formula	symmetry	case	functional	lowest optical phonon at the zone centre (negative if imaginary) [cm⁻¹]
Al3P5Sb2	I-4m2	at 3 GPa	HISS	-162.9